Calculated properties

## α-cristobalite SiO2(101) with 4.9 single silanols per nm², C atom (in C10H23MoN3; bonded to N and 3 C; one of 2 alike) of the adsorbed product of the step O-Mo(NtBu)2(NMe2)* + O → O-Mo(NtBu)2(NMeCH2)* + OH (earlier: Mo(NtBu)2(NMe2)2 binds at O-H and loses NMe2 as HNMe2), coverage 0.61 per nm²
r²SCAN+rVV10 results
remark: the product may have lower forms
C–N bond length: 1.45 Å
d(C–C): 1.53 Å
height relative to the topmost heavy atom of the surface before adsorption: 2.5 Å

## β-Si3N4 (0001) with surface densities of 6.0 nm⁻² for NH2 and 6.0 nm⁻² for NH, C atom (in C10H24N3W; bonded to N and 3 C; one of 2 alike) of the adsorbed product of the step N-H* + W(NtBu)2(NMe2)2 → N-W(NtBu)2(NMe2)* + HNMe2, surface coverage 0.67 nm⁻²
r²SCAN+rVV10 results
remark: the product may have lower forms
C–N bond length: 1.45 Å
shortest C–C bond: 1.53 Å
max. C-C bond distance: 1.54 Å
height relative to the topmost heavy atom of the surface before adsorption: 3.4 Å